DFT results

| compound | method | log10 of the forward rate constant in s⁻¹ (200 °C, per site at unit coverages) | log10 of the forward rate constant in s⁻¹ (300 °C, per site at unit coverages) | log10 of the forward rate constant in s⁻¹ (400 °C, per site at unit coverages) | log10 of the backward rate constant in s⁻¹ (300 °C, per site at unit coverages) |
|---|---|---|---|---|---|
| conversion of adsorbed CCHCHC and adsorbed oxygen into adsorbed CCHCC and adsorbed OH on Co(0001) | harmonic transition-state theory on RPBE//rev-vdW-DF2 | -5.2 | -1.9 | 0.4 | 3.1 |